Computed values

SrPdO3 in C2/m, -1% biaxial strain in the (010) plane by PBEsol => frequency of the lowest Γ-point optical mode (negative values denote imaginary frequencies) 78.82 cm-1, average high-frequency dielectric constant 5.895, directionally averaged long-wavelength refractive index 2.428
ferroelectric LiTaO3 in R3c, -1.5% uniaxial strain along [0001] by r²SCAN => frequency of the lowest Γ-point optical mode (negative values denote imaginary frequencies) 143.9 cm-1, average κ_L at 300 K 7.144 W/mK, κ_L perpendicular to c at 300 K 6.291 W/mK, lattice thermal conductivity (κ_xx + κ_yy + κ_zz)/3 at 300 K with one isotope per element 7.160 W/mK [measured: unstrained LiTaO3 (R3c): thermal conductivity = 4.2 W/(m K) (single crystal); unstrained LiTaO3 (trigonal, R3c): thermal conductivity = 4.4 W/(m K)]
Sc2TiMnAu8 in #139 by PBEsol => frequency of the lowest Γ-point optical mode (negative values denote imaginary frequencies) 44.98 cm-1
Zr3SiC in #221 by r²SCAN => frequency of the lowest Γ-point optical mode (negative values denote imaginary frequencies) -60.47 cm-1
CuAsTe in #164 by HSE06 => frequency of the lowest Γ-point optical mode (negative values denote imaginary frequencies) 39.87 cm-1
Cs2AgAuTe2 in P-6m2, +0.5% uniaxial strain along [0001] by PET-OMat-S+D3(BJ) (machine-learned potential) => frequency of the lowest Γ-point optical mode (negative values denote imaginary frequencies) 31.24 cm-1
Ba2AuN in #160 by PET-MAD-S 1.6 (machine-learned potential) => frequency of the lowest Γ-point optical mode (negative values denote imaginary frequencies) 44.28 cm-1
TaIn2F8 in #12 by rVV10 => frequency of the lowest Γ-point optical mode (negative values denote imaginary frequencies) -128.9 cm-1
PbMoF6 in R-3 by SevenNet-0 (machine-learned potential) => frequency of the lowest Γ-point optical mode (negative values denote imaginary frequencies) 73.05 cm-1
Cu2Bi2O2SSe in #99, -2.4% uniaxial strain along [001] by HSE06+D3(BJ) => frequency of the lowest Γ-point optical mode (negative values denote imaginary frequencies) 60.08 cm-1
InSiTe3 in #162, -1.6% uniaxial strain along [1-100] by r2SCAN+D3(BJ) => frequency of the lowest Γ-point optical mode (negative values denote imaginary frequencies) 38.68 cm-1
Al5P3As2 in #119 by r²SCAN => frequency of the lowest Γ-point optical mode (negative values denote imaginary frequencies) 83.50 cm-1, average κ_L at 300 K 49.70 W/mK, κ_L perpendicular to c at 300 K 59.15 W/mK, lattice thermal conductivity (κ_xx + κ_yy + κ_zz)/3 at 300 K with one isotope per element 49.70 W/mK
Hf2ZrTa3Cr6 in #65 by PET-OMat-S (machine-learned potential) => frequency of the lowest Γ-point optical mode (negative values denote imaginary frequencies) 85.04 cm-1
Ge3C in #164 by PET-OMAD-S (machine-learned potential) => frequency of the lowest Γ-point optical mode (negative values denote imaginary frequencies) 57.74 cm-1
HP1-silicon(IV) sulfide, +1.6% uniaxial strain along [010] by HSE06+D3 => frequency of the lowest Γ-point optical mode (negative values denote imaginary frequencies) 76.81 cm-1
ScAl2N3 in #119, -0.75% uniaxial strain along [100] by r²SCAN => frequency of the lowest Γ-point optical mode (negative values denote imaginary frequencies) 211.2 cm-1, average κ_L at 300 K 99.32 W/mK, κ_L perpendicular to c at 300 K 123.1 W/mK, lattice thermal conductivity (κ_xx + κ_yy + κ_zz)/3 at 300 K with one isotope per element 99.40 W/mK
In4AlGaP2As4 in #8, -0.75% biaxial strain in the (001) plane by PET-MAD-S 1.6+D3(BJ) (machine-learned potential) => frequency of the lowest Γ-point optical mode (negative values denote imaginary frequencies) 43.32 cm-1
Al2PAs in #156, +1.2% biaxial strain in the (0001) plane by PET-OMAD-S (machine-learned potential) => frequency of the lowest Γ-point optical mode (negative values denote imaginary frequencies) 79.18 cm-1, average κ_L at 300 K 41.60 W/mK, κ_L perpendicular to c at 300 K 46.25 W/mK, lattice thermal conductivity κ_L along c at 300 K 32.31 W/mK, lattice thermal conductivity (κ_xx + κ_yy + κ_zz)/3 at 300 K with one isotope per element 41.60 W/mK
Cu2Co2PtNi in #123, +0.5% biaxial strain in the (001) plane by SevenNet-l3i5 (machine-learned potential) => frequency of the lowest Γ-point optical mode (negative values denote imaginary frequencies) 77.54 cm-1
CaRu2S4O2 in #5 by MACE-MPA-0 (machine-learned potential) => frequency of the lowest Γ-point optical mode (negative values denote imaginary frequencies) -44.53 cm-1
MgCd3S3Se in #156, at 2 GPa by LDA => frequency of the lowest Γ-point optical mode (negative values denote imaginary frequencies) 29.23 cm-1
MgCdSSe in R3m, -2.25% biaxial strain in the (0001) plane by PBEsol => frequency of the lowest Γ-point optical mode (negative values denote imaginary frequencies) 49.76 cm-1, average κ_L at 300 K 7.168 W/mK, κ_L perpendicular to c at 300 K 7.615 W/mK, lattice thermal conductivity κ_L along c at 300 K 6.271 W/mK, lattice thermal conductivity (κ_xx + κ_yy + κ_zz)/3 at 300 K with one isotope per element 7.341 W/mK
Ba2ScTaO6 in #87, on the lattice of Sr2ScTaO6 by r²SCAN => frequency of the lowest Γ-point optical mode (negative values denote imaginary frequencies) 82.66 cm-1, average high-frequency dielectric constant 4.585, directionally averaged long-wavelength refractive index 2.141, optical anisotropy Δn (n_e − n_o) -0.008
WMo2STe3Se2 in #8, +3% biaxial strain in the (001) plane by rVV10 => frequency of the lowest Γ-point optical mode (negative values denote imaginary frequencies) 70.97 cm-1